When trigonal NaLi₂AcBi₂ in P-3m1 is calculated with PBEsol (remark: doubtful: the gap is so narrow that the bands may be inverted), the electron effective mass m* is 0.33 m₀.
When CaRhF6 in R-3m is calculated with PBEsol, the formation energy per atom is -2.37 eV atom⁻¹.